{"compound": "bismuth(III) telluride (Bi₂Te₃)", "space_group": "C2/m", "method": "HSE06 hybrid DFT", "computed lowest direct bandgap [eV]": 0.74, "lab value": "Bi2Te3 (R-3m): smallest direct gap = 0.18 eV"}
{"compound": "PdSnTe", "space_group": "F-43m", "method": "r2SCAN meta-GGA", "density [g/cc]": 7.92, "energy above the convex hull of competing phases [meV per atom]": 165, "cohesive energy per atom [eV/atom]": 3.49, "electronic DOS g(EF) [per eV per atom]": 0.13}
{"compound": "Rb₂Au₃Tl", "space_group": "Pmma", "method": "r²SCAN, from the optical spectrum", "free-carrier plasma energy [eV]": 1.83}
{"compound": "HgSbO3", "space_group": "P-31m", "method": "HSE06 hybrid DFT", "ΔEf [eV/atom]": -1.08}